- Al<sub>5</sub>InAs<sub>5</sub>P (space group Cm): revPBE+D3(BJ) (remark: doubtful: it includes the strain energy of another functional's geometry) energy relative to the composition-weighted average of Al<sub>5</sub>InP<sub>6</sub> and Al<sub>5</sub>InAs<sub>6</sub> in their Cm forms -0.121 meV per atom